Calculated properties

Zr (space group Ibam) was studied in PBE (remark: doubtful: it includes the strain energy of another functional's geometry), where its structural energy difference ΔE relative to the bcc phase equals -68.32 meV per atom.